Computed values

Q: What does PET-OMat-S (machine-learned potential) give for Al4Ni2AgIr (space group I4mm)?
A: The lowest ω_opt(Γ) (< 0 if imaginary) is 96.86 cm-1.

Q: What does DFT (PBEsol) give for La5BaTe8 (space group I-4)?
A: The V/N is 31.8 Å^3/atom.